Simulation summary

* Na$_3$SrEu$_2$BiSb$_2$ (space group Amm2): r2SCAN+rVV10 hole mass (along a) 0.88 m_e, hole mass (along c) 7.6 m_e